Calculated properties

| compound | system | method | remark | d_min(O_molecule–Ta_surface) [Å] | d_min(H_molecule–O_surface) [Å] | maximum fractional increase in the molecule's O-H bond length upon adsorption [%] | net Bader charge of the adsorbed molecule [e] |
|---|---|---|---|---|---|---|---|
| amorphous Ta2O5 surface with an OH density of 4.7 nm⁻² | butylphosphonic acid adsorbed, surface cell area 1.27 nm² | r²SCAN+rVV10 | one patch of a glass that a learned potential made; the slab has a lower form | 2.13 | 1.54 | 6 | 0.04 |